Relaxed structures from a DFT study of O on C's site at the C core of the Frank partial of vacancy type in SiC (P63mc)

They can include metastable forms and reference structures, such as a clean host or a free molecule. Learned potentials proposed many of the starting structures, and made any amorphous part.

The defect in the dipole's cell (C359OSi360, charge +1, net moment 1 μB), relaxed in r2SCAN:
720
Lattice="15.9459 -19.0004 0.0069 16.0182 19.0004 0.1043 0 0 12.3107" pbc="T T T"
Si 19.476 -8.435 0.048
C 14.203 -6.492 0.047
C 10.75 -3.739 0.044
C 21.254 -8.996 0.052
C 19.485 -6.547 0.07
Si 15.991 -5.934 0.066
Si 21.24 -5.866 0.073
C 16.04 -4.062 0.1
C 21.257 -4 0.093
Si 12.592 -3.358 0.086
Si 17.806 -3.439 0.107
C 17.883 -1.566 0.148
Si 21.363 -0.913 0.149
C 8.986 2.85 0.135
Si 21.248 3.993 0.146
C 10.685 5.6 0.12
Si 7.112 5.749 0.069
C 16.009 5.928 0.124
C 21.274 5.855 0.107
Si 12.456 6.373 0.121
Si 17.77 6.573 0.116
C 7.126 7.654 0.066
C 12.468 8.25 0.098
C 17.768 8.465 0.092
Si 10.66 8.68 0.088
Si 15.991 9.078 0.091
C 10.664 10.561 0.066
C 12.75 -1.53 0.157
Si 11.077 -0.898 0.173
Si 16.148 -0.937 0.155
C 16.127 0.927 0.191
Si 14.394 1.548 0.204
Si 19.541 1.552 0.22
C 14.293 3.405 0.163
C 19.491 3.423 0.155
Si 10.724 3.746 0.161
Si 16.033 4.056 0.152
C 11.009 0.861 0.339
C 21.277 0.917 0.303
Si 9.172 1.005 0.426
Si 6.299 0.276 1.221
C 4.457 -0.346 1.339
C 25.256 0.462 1.345
C 8.083 -3.231 1.419
C 2.628 -2.897 1.444
Si 4.453 -2.293 1.417
Si 0.777 0.326 1.424
C 16.774 -16.751 1.469
C 18.613 -14.197 1.521
C 13.23 -14.037 1.5
Si 15.028 -13.488 1.513
Si 20.4 -13.512 1.549
C 15.042 -11.57 1.542
C 9.73 -11.095 1.518
Si 13.287 -10.826 1.536
C 7.95 -8.38 1.501
Si 11.52 -8.156 1.539
C 6.19 -5.641 1.477
Si 7.997 -5.206 1.468
Si 24.231 -1.104 1.538
C 30.885 -0.305 1.536
Si 27.182 0.532 1.478
C 6.317 2.314 1.481
Si 2.653 2.882 1.47
C 20.4 -11.585 1.575
Si 18.607 -10.995 1.562
C 18.6 -9.096 1.581
C 13.27 -8.932 1.554
C 23.925 -8.748 1.601
Si 16.833 -8.459 1.576
Si 22.12 -8.305 1.596
C 16.849 -6.569 1.602
C 22.12 -6.438 1.609
C 11.53 -6.271 1.557
Si 18.616 -5.938 1.612
Si 13.352 -5.843 1.59
Si 23.868 -5.711 1.6
C 18.653 -4.065 1.641
C 13.413 -3.989 1.635
C 23.847 -3.891 1.597
Si 15.201 -3.424 1.647
Si 20.404 -3.405 1.641
Si 9.92 -3.128 1.587
Si 25.5 -2.977 1.591
C 29.109 -2.934 1.566
C 27.362 2.522 1.562
Si 29.183 3.027 1.575
Si 8.032 3.316 1.647
Si 23.875 3.803 1.577
C 8.025 5.222 1.622
C 23.931 5.65 1.588
Si 25.752 6.005 1.601
Si 9.774 6.101 1.649
Si 20.414 6.512 1.643
C 9.796 7.982 1.63
Si 7.981 8.376 1.607
C 15.123 8.421 1.635
C 20.418 8.396 1.622
Si 23.995 8.726 1.608
Si 13.33 8.942 1.632
Si 18.655 9.081 1.626
C 13.32 10.84 1.608
C 18.644 10.981 1.607
Si 11.511 11.297 1.602
Si 22.213 11.429 1.602
Si 16.858 11.635 1.604
C 11.497 13.212 1.589
C 16.844 13.558 1.583
Si 13.218 14.087 1.581
Si 18.64 14.179 1.576
Si 14.969 16.755 1.554
C 15.293 -1.559 1.695
O 10.401 -1.467 1.711
C 20.496 -1.544 1.682
Si 13.577 -0.919 1.715
Si 18.74 -0.937 1.692
C 18.697 0.927 1.75
Si 16.962 1.562 1.729
C 11.675 3.315 1.708
C 16.895 3.437 1.695
C 22.09 3.362 1.689
Si 13.411 3.989 1.696
Si 18.642 4.057 1.69
C 13.37 5.838 1.664
C 18.64 5.933 1.658
Si 15.125 6.536 1.658
C 13.566 0.921 1.752
Si 11.831 1.508 1.804
Si 22.167 1.517 1.881
C 8.407 0.297 2.111
C 7.18 -0.476 2.652
Si 24.477 1.277 2.831
Si 7.192 -2.474 2.912
Si 3.543 0.313 2.92
C 14.035 -16.691 3.004
Si 15.866 -16.097 3.014
C 15.91 -14.172 3.047
Si 12.38 -13.298 3.044
Si 8.85 -7.851 3.041
C 8.843 -5.944 3.023
Si 5.32 -4.932 3.01
C 5.36 -2.983 2.966
C 1.705 -0.322 2.955
C 28.055 -0.27 3.039
C 3.573 2.242 3.003
Si 5.386 2.922 3.03
Si 17.708 -13.554 3.063
C 17.716 -11.636 3.094
C 12.383 -11.383 3.07
Si 15.943 -10.971 3.087
Si 21.263 -10.883 3.123
Si 10.637 -10.571 3.06
C 15.938 -9.075 3.108
C 21.254 -8.996 3.13
C 10.603 -8.676 3.071
Si 14.183 -8.371 3.1
Si 19.475 -8.435 3.126
Si 24.799 -8.041 3.141
C 14.203 -6.492 3.127
C 19.485 -6.547 3.148
C 24.802 -6.171 3.138
Si 15.991 -5.934 3.145
Si 10.675 -5.596 3.104
Si 26.523 -5.269 3.134
Si 22.995 -3.317 3.135
C 26.495 -3.34 3.127
Si 28.157 -2.334 3.1
C 23.158 -1.42 3.109
Si 29.954 0.356 3.073
C 24.695 3.096 3.094
Si 26.541 3.326 3.111
C 5.376 4.879 3.084
C 26.599 5.249 3.135
Si 7.111 5.752 3.149
Si 23.073 6.333 3.139
C 7.126 7.657 3.145
C 23.077 8.209 3.145
C 10.664 10.562 3.144
C 21.309 10.858 3.14
C 15.975 10.981 3.147
Si 14.175 11.552 3.143
Si 19.541 11.593 3.141
C 14.148 13.493 3.123
C 19.537 13.516 3.118
Si 15.928 14.189 3.118
C 15.901 16.118 3.096
Si 17.722 16.753 3.084
Si 21.24 -5.866 3.151
C 16.04 -4.063 3.181
C 21.257 -4 3.171
C 10.73 -3.723 3.157
Si 12.577 -3.352 3.183
Si 17.805 -3.439 3.186
C 17.881 -1.566 3.226
Si 16.146 -0.937 3.237
Si 21.364 -0.913 3.227
C 9.007 2.926 3.228
C 14.293 3.405 3.239
C 19.491 3.423 3.233
Si 10.736 3.771 3.236
Si 21.248 3.993 3.224
Si 16.033 4.056 3.23
C 10.693 5.616 3.197
C 16.009 5.928 3.201
C 21.274 5.855 3.184
Si 12.46 6.379 3.198
Si 17.77 6.573 3.193
C 12.47 8.254 3.176
C 17.768 8.465 3.169
Si 10.66 8.682 3.166
Si 21.322 8.963 3.154
Si 15.991 9.078 3.169
C 12.704 -1.521 3.258
Si 11.012 -0.893 3.325
C 11 0.876 3.323
C 16.126 0.927 3.268
Si 14.393 1.548 3.28
Si 19.541 1.553 3.299
C 21.277 0.917 3.381
Si 9.188 1.095 3.519
Si 6.295 0.247 4.319
C 4.462 -0.352 4.434
C 25.256 0.463 4.422
C 16.775 -16.751 4.548
Si 7.968 -5.224 4.543
C 7.997 -3.312 4.488
C 2.627 -2.899 4.521
Si 4.451 -2.298 4.498
Si 0.777 0.326 4.504
Si 2.653 2.881 4.55
C 18.613 -14.198 4.599
C 13.23 -14.037 4.578
Si 15.028 -13.488 4.591
Si 20.4 -13.513 4.629
C 15.041 -11.57 4.62
C 9.73 -11.096 4.595
Si 18.607 -10.996 4.64
Si 13.286 -10.825 4.613
C 13.269 -8.932 4.632
C 7.946 -8.382 4.578
Si 11.519 -8.155 4.618
C 11.529 -6.27 4.639
C 6.167 -5.668 4.555
C 29.109 -2.934 4.644
Si 24.231 -1.104 4.615
C 30.886 -0.306 4.615
Si 27.182 0.532 4.556
C 6.34 2.294 4.558
C 27.362 2.522 4.64
Si 14.969 16.755 4.632
C 20.4 -11.586 4.654
C 18.6 -9.096 4.658
C 23.926 -8.748 4.679
Si 16.833 -8.459 4.654
Si 22.12 -8.305 4.674
C 16.85 -6.569 4.68
C 22.121 -6.438 4.687
Si 18.616 -5.938 4.69
Si 13.351 -5.841 4.67
Si 23.869 -5.711 4.678
C 18.653 -4.065 4.719
C 13.41 -3.99 4.716
C 23.847 -3.891 4.675
Si 15.197 -3.424 4.726
Si 20.403 -3.405 4.718
Si 9.811 -3.031 4.692
Si 25.501 -2.977 4.669
Si 29.183 3.027 4.652
Si 8.029 3.332 4.728
Si 23.875 3.803 4.654
C 8.02 5.232 4.707
C 23.931 5.65 4.666
C 13.368 5.833 4.741
C 18.64 5.933 4.736
Si 25.752 6.004 4.678
Si 9.775 6.101 4.729
Si 15.124 6.534 4.737
Si 20.414 6.512 4.72
C 9.797 7.981 4.709
Si 7.981 8.375 4.687
C 15.123 8.42 4.713
C 20.418 8.396 4.698
Si 23.994 8.725 4.686
Si 13.33 8.941 4.71
Si 18.655 9.08 4.702
C 13.32 10.84 4.686
C 18.644 10.98 4.683
Si 11.512 11.297 4.68
Si 22.202 11.419 4.68
Si 16.858 11.634 4.681
C 11.497 13.212 4.667
C 16.843 13.557 4.66
Si 13.218 14.087 4.658
Si 18.639 14.177 4.653
C 15.285 -1.559 4.771
C 20.495 -1.544 4.76
C 9.932 -1.189 4.832
Si 13.564 -0.922 4.801
Si 18.739 -0.937 4.77
C 13.556 0.917 4.821
C 18.696 0.928 4.827
Si 16.96 1.562 4.807
C 11.673 3.299 4.774
C 16.894 3.438 4.772
C 22.09 3.362 4.767
Si 13.408 3.982 4.772
Si 18.641 4.057 4.768
Si 11.813 1.485 4.867
Si 22.167 1.517 4.959
C 8.758 -0.07 5.115
C 7.268 -0.551 5.682
Si 24.477 1.277 5.908
C 5.343 -2.999 6.047
Si 7.172 -2.504 5.982
C 1.706 -0.323 6.035
Si 3.545 0.309 6.003
C 14.035 -16.691 6.082
Si 15.866 -16.097 6.092
C 15.909 -14.172 6.125
Si 17.708 -13.554 6.141
Si 12.379 -13.298 6.121
C 12.382 -11.383 6.147
Si 10.637 -10.571 6.138
C 10.601 -8.677 6.148
Si 8.848 -7.85 6.118
C 8.835 -5.947 6.097
Si 5.311 -4.944 6.087
C 28.055 -0.27 6.117
C 3.578 2.24 6.08
Si 5.394 2.915 6.109
C 17.716 -11.636 6.172
Si 15.942 -10.971 6.165
Si 21.263 -10.883 6.202
C 15.938 -9.075 6.185
C 21.254 -8.996 6.207
Si 14.183 -8.371 6.178
Si 19.476 -8.435 6.204
Si 24.8 -8.042 6.219
C 14.203 -6.492 6.204
C 19.486 -6.547 6.226
C 24.802 -6.171 6.216
Si 15.991 -5.934 6.222
Si 21.241 -5.866 6.229
Si 10.665 -5.579 6.174
Si 26.523 -5.27 6.212
C 21.258 -4 6.248
C 10.713 -3.71 6.221
Si 22.996 -3.317 6.213
C 26.495 -3.34 6.205
Si 28.158 -2.334 6.178
C 23.159 -1.42 6.186
Si 29.954 0.356 6.151
C 24.695 3.095 6.172
Si 26.54 3.326 6.189
C 5.378 4.874 6.161
C 26.599 5.249 6.213
Si 7.11 5.753 6.231
Si 23.073 6.332 6.216
C 7.125 7.657 6.226
C 23.076 8.208 6.223
C 17.768 8.465 6.246
Si 10.66 8.68 6.245
Si 21.321 8.959 6.234
Si 15.991 9.078 6.247
C 10.665 10.56 6.222
C 21.305 10.851 6.221
C 15.975 10.981 6.225
Si 14.175 11.552 6.221
Si 19.538 11.589 6.219
C 14.148 13.493 6.2
C 19.529 13.51 6.197
Si 15.929 14.188 6.195
C 15.902 16.117 6.173
Si 17.723 16.753 6.163
C 16.039 -4.063 6.258
Si 17.804 -3.439 6.264
Si 12.557 -3.344 6.256
C 17.878 -1.565 6.303
C 12.69 -1.518 6.332
Si 16.14 -0.937 6.313
Si 21.364 -0.913 6.304
C 16.119 0.928 6.343
C 8.983 2.856 6.283
C 14.289 3.404 6.317
C 19.491 3.423 6.311
Si 10.729 3.735 6.309
Si 21.247 3.993 6.302
Si 16.03 4.055 6.308
C 10.689 5.593 6.272
C 16.008 5.928 6.279
C 21.274 5.855 6.261
Si 12.457 6.371 6.276
Si 17.769 6.572 6.271
C 12.468 8.248 6.253
Si 10.979 -0.881 6.375
C 11.036 0.904 6.438
Si 14.382 1.547 6.357
Si 19.54 1.553 6.376
C 21.276 0.917 6.458
Si 9.214 1.014 6.557
Si 6.342 0.238 7.384
C 4.484 -0.353 7.503
C 25.256 0.463 7.5
C 16.776 -16.751 7.625
C 6.166 -5.671 7.632
Si 7.969 -5.225 7.618
C 7.997 -3.316 7.562
C 2.626 -2.899 7.6
Si 4.451 -2.302 7.576
Si 0.778 0.325 7.582
Si 27.182 0.532 7.633
C 6.342 2.286 7.638
Si 2.655 2.881 7.626
C 18.613 -14.198 7.677
C 13.229 -14.037 7.655
Si 15.028 -13.488 7.668
Si 20.4 -13.516 7.706
C 15.041 -11.57 7.697
C 20.4 -11.588 7.731
C 9.729 -11.097 7.673
Si 18.607 -10.996 7.718
Si 13.285 -10.825 7.691
C 18.601 -9.097 7.736
C 13.267 -8.932 7.708
Si 16.834 -8.46 7.731
C 7.946 -8.383 7.656
Si 11.517 -8.152 7.693
C 11.525 -6.267 7.71
Si 13.347 -5.839 7.744
Si 25.5 -2.977 7.747
C 29.11 -2.934 7.721
Si 24.231 -1.104 7.693
C 30.886 -0.306 7.693
C 27.361 2.522 7.717
Si 29.182 3.027 7.73
Si 23.875 3.802 7.732
C 23.93 5.65 7.744
C 11.498 13.212 7.744
C 16.842 13.556 7.738
Si 13.218 14.087 7.736
Si 18.637 14.176 7.732
Si 14.969 16.755 7.71
C 23.927 -8.75 7.758
Si 22.121 -8.306 7.751
C 16.851 -6.57 7.756
C 22.122 -6.438 7.765
Si 18.617 -5.939 7.767
Si 23.869 -5.712 7.756
C 18.654 -4.065 7.795
C 13.406 -3.988 7.788
C 23.847 -3.891 7.752
Si 15.193 -3.422 7.8
Si 20.404 -3.405 7.795
Si 9.815 -3.021 7.764
C 15.281 -1.557 7.847
C 20.496 -1.544 7.836
Si 18.74 -0.937 7.845
Si 8.031 3.304 7.796
C 16.892 3.437 7.85
C 22.09 3.362 7.845
Si 18.64 4.057 7.845
C 8.026 5.213 7.779
C 13.369 5.834 7.819
C 18.639 5.933 7.813
Si 25.752 6.004 7.756
Si 9.776 6.089 7.805
Si 15.124 6.534 7.814
Si 20.413 6.511 7.799
C 9.798 7.973 7.786
Si 7.983 8.373 7.765
C 15.123 8.42 7.79
C 20.417 8.394 7.777
Si 23.994 8.725 7.764
Si 13.329 8.939 7.787
Si 18.655 9.079 7.781
C 13.32 10.838 7.764
C 18.642 10.978 7.762
Si 11.512 11.296 7.758
Si 22.202 11.417 7.758
Si 16.858 11.634 7.76
Si 13.554 -0.921 7.871
C 13.562 0.918 7.908
C 18.694 0.928 7.904
Si 16.957 1.562 7.883
C 11.673 3.306 7.863
Si 13.406 3.984 7.852
C 9.946 -1.187 7.955
Si 11.823 1.493 7.96
Si 22.167 1.517 8.036
C 8.762 -0.075 8.201
C 7.278 -0.557 8.765
Si 24.476 1.277 8.986
C 5.346 -2.999 9.125
Si 7.176 -2.507 9.055
C 1.711 -0.322 9.11
Si 3.555 0.31 9.074
C 14.035 -16.691 9.159
Si 15.866 -16.096 9.169
C 15.909 -14.171 9.202
Si 17.707 -13.554 9.218
Si 12.379 -13.298 9.199
C 17.716 -11.636 9.249
C 12.382 -11.384 9.225
Si 15.942 -10.971 9.242
Si 10.637 -10.571 9.214
C 10.601 -8.678 9.224
Si 8.849 -7.85 9.195
C 8.837 -5.948 9.174
Si 10.667 -5.58 9.246
Si 5.312 -4.945 9.163
C 28.055 -0.27 9.195
Si 29.953 0.356 9.228
C 3.579 2.24 9.156
Si 5.395 2.912 9.185
C 24.695 3.096 9.249
C 5.378 4.872 9.237
Si 17.725 16.753 9.241
Si 21.264 -10.885 9.278
C 15.939 -9.075 9.263
C 21.255 -8.997 9.285
Si 14.183 -8.372 9.253
Si 19.476 -8.435 9.281
Si 24.8 -8.042 9.297
C 14.205 -6.494 9.277
C 19.486 -6.548 9.303
C 24.803 -6.171 9.294
Si 15.992 -5.935 9.297
Si 21.241 -5.866 9.307
Si 26.523 -5.27 9.29
C 16.042 -4.064 9.33
C 21.258 -4 9.326
C 10.717 -3.712 9.297
Si 17.806 -3.439 9.338
Si 12.561 -3.346 9.329
Si 22.995 -3.317 9.29
C 26.495 -3.34 9.283
Si 28.157 -2.334 9.255
C 23.158 -1.42 9.264
Si 26.54 3.326 9.266
C 26.599 5.249 9.291
Si 7.114 5.744 9.304
C 21.274 5.855 9.34
Si 23.073 6.332 9.295
Si 17.769 6.572 9.349
C 7.127 7.651 9.301
C 12.468 8.247 9.331
C 23.076 8.208 9.302
C 17.768 8.465 9.325
Si 10.66 8.678 9.321
Si 21.321 8.959 9.312
Si 15.991 9.077 9.325
C 10.664 10.559 9.299
C 21.305 10.851 9.3
C 15.975 10.981 9.303
Si 14.175 11.551 9.298
Si 19.538 11.589 9.297
C 14.149 13.493 9.278
C 19.53 13.51 9.276
Si 15.929 14.188 9.274
C 15.903 16.118 9.252
C 17.883 -1.566 9.377
C 12.698 -1.52 9.414
Si 16.148 -0.937 9.383
Si 21.363 -0.913 9.382
C 16.122 0.928 9.423
Si 14.386 1.548 9.437
C 8.983 2.853 9.362
C 14.289 3.405 9.396
C 19.491 3.423 9.388
Si 10.728 3.734 9.393
Si 21.247 3.993 9.379
Si 16.03 4.055 9.386
C 10.688 5.592 9.354
C 16.008 5.928 9.357
Si 12.456 6.37 9.354
Si 10.986 -0.886 9.467
C 11.036 0.898 9.534
C 21.275 0.917 9.535
Si 19.54 1.552 9.453
Si 9.216 1.015 9.636
Si 6.337 0.239 10.459
C 8.004 -3.315 10.642
C 4.483 -0.352 10.58
C 25.256 0.462 10.578
C 16.774 -16.751 10.701
C 13.23 -14.037 10.733
Si 15.028 -13.488 10.745
C 7.947 -8.381 10.735
C 6.169 -5.668 10.71
Si 7.971 -5.224 10.693
C 2.63 -2.898 10.68
Si 4.457 -2.3 10.653
Si 0.777 0.326 10.656
Si 27.182 0.532 10.711
C 6.34 2.289 10.718
Si 2.653 2.883 10.701
C 18.612 -14.197 10.753
Si 20.4 -13.512 10.78
C 15.041 -11.57 10.775
C 20.399 -11.585 10.807
C 9.73 -11.096 10.751
Si 18.606 -10.995 10.794
Si 13.287 -10.826 10.768
C 18.6 -9.096 10.813
C 13.27 -8.933 10.786
C 23.927 -8.749 10.834
Si 16.833 -8.459 10.808
Si 22.121 -8.306 10.829
Si 11.52 -8.157 10.767
C 16.85 -6.569 10.834
C 22.121 -6.438 10.843
C 11.533 -6.276 10.78
Si 18.616 -5.938 10.845
Si 13.354 -5.845 10.817
Si 23.869 -5.712 10.833
C 23.847 -3.891 10.83
Si 9.821 -3.033 10.836
Si 25.5 -2.977 10.824
C 29.109 -2.934 10.799
Si 24.231 -1.104 10.771
C 30.885 -0.305 10.768
C 27.361 2.522 10.795
Si 29.183 3.027 10.807
Si 23.875 3.803 10.81
C 23.931 5.65 10.821
Si 25.752 6.004 10.834
Si 7.982 8.373 10.84
Si 23.994 8.726 10.842
C 13.32 10.839 10.841
C 18.644 10.98 10.841
Si 11.512 11.297 10.835
Si 22.203 11.42 10.835
Si 16.859 11.634 10.838
C 11.498 13.212 10.822
C 16.844 13.557 10.817
Si 13.218 14.087 10.814
Si 18.64 14.177 10.81
Si 14.969 16.755 10.787
C 18.653 -4.065 10.872
C 13.418 -3.995 10.856
Si 15.203 -3.424 10.873
Si 20.403 -3.405 10.873
C 15.302 -1.56 10.918
C 20.496 -1.544 10.914
Si 13.587 -0.921 10.931
Si 18.739 -0.937 10.923
Si 8.031 3.303 10.876
C 16.894 3.437 10.927
C 22.09 3.362 10.922
Si 13.406 3.981 10.933
Si 18.641 4.057 10.923
C 8.027 5.212 10.857
C 13.367 5.832 10.898
C 18.64 5.933 10.891
Si 9.774 6.093 10.882
Si 15.123 6.533 10.892
Si 20.414 6.512 10.877
C 9.797 7.976 10.863
C 15.122 8.419 10.868
C 20.418 8.397 10.856
Si 13.329 8.939 10.865
Si 18.655 9.08 10.859
C 13.562 0.918 10.991
C 18.696 0.927 10.982
Si 16.961 1.562 10.961
C 11.67 3.299 10.952
C 9.946 -1.2 11.078
Si 11.815 1.485 11.052
Si 22.167 1.517 11.113
C 8.758 -0.084 11.295
C 7.27 -0.557 11.841
Si 7.19 -2.486 12.13
Si 3.542 0.314 12.146
Si 24.477 1.277 12.064
C 14.035 -16.691 12.237
Si 15.866 -16.096 12.246
Si 5.318 -4.935 12.24
C 5.359 -2.993 12.207
C 1.704 -0.321 12.184
C 3.573 2.244 12.231
C 15.91 -14.171 12.28
Si 17.708 -13.554 12.295
Si 12.379 -13.298 12.276
C 17.716 -11.636 12.326
C 12.383 -11.383 12.303
Si 15.942 -10.971 12.319
Si 10.637 -10.57 12.292
C 15.938 -9.075 12.34
C 10.604 -8.675 12.302
Si 14.183 -8.372 12.332
Si 8.85 -7.848 12.274
C 8.845 -5.94 12.252
Si 10.682 -5.603 12.315
Si 28.157 -2.334 12.333
C 23.158 -1.42 12.342
C 28.055 -0.27 12.272
Si 29.954 0.356 12.305
Si 5.385 2.926 12.26
C 24.695 3.095 12.327
Si 26.541 3.326 12.344
C 5.376 4.881 12.312
C 15.902 16.118 12.329
Si 17.723 16.754 12.317
Si 21.263 -10.884 12.355
Si 24.8 -8.042 12.374
C 24.802 -6.171 12.371
Si 26.523 -5.27 12.367
Si 22.995 -3.317 12.368
C 26.495 -3.34 12.36
C 26.599 5.249 12.368
Si 23.073 6.333 12.372
C 23.077 8.21 12.379
Si 21.322 8.963 12.391
C 21.309 10.858 12.38
C 15.975 10.981 12.38
Si 14.175 11.552 12.376
Si 19.54 11.592 12.375
C 14.149 13.493 12.356
C 19.536 13.514 12.355
Si 15.929 14.189 12.351
